compound  case  method  remark  result
AlN  defect pair of B on the Al site and Sc on the Al site, energetically preferred configuration in each charge state  HSE06  not checked against measurements  transition level above the valence band top at a hydrostatic volume change of -1.5% (0/-1) 5.527 eV; transition level above the valence band top at a hydrostatic volume change of +1.5% (0/-1) 5.445 eV; transition level above the valence band top at -2% biaxial strain in the (001) plane (0/-1) 5.795 eV; transition level above the valence band top at +2% biaxial strain in the (001) plane (0/-1) 5.148 eV; transition level above the valence band top at -1% strain under uniaxial stress along [100] in the most favourable orientation (0/-1) 5.539 eV; transition level above the valence band top at +1% strain under uniaxial stress along [100] in the most favourable orientation (0/-1) 5.417 eV
4H-SiC  defect pair of Ti on the Si site and an O interstitial, energetically preferred configuration in each charge state  HSE06  not checked against measurements  transition level above the valence band top at a hydrostatic volume change of -1.5% (+1/0) 0.141 eV; transition level above the valence band top at a hydrostatic volume change of +1.5% (+1/0) 0.111 eV; transition level above the valence band top at +2% biaxial strain in the (001) plane (+1/0) 0.591 eV; transition level above the valence band top at -1% strain under uniaxial stress along [100] in the most favourable orientation (+1/0) 0.014 eV; transition level above the valence band top at +1% strain under uniaxial stress along [100] in the most favourable orientation (+1/0) 0.235 eV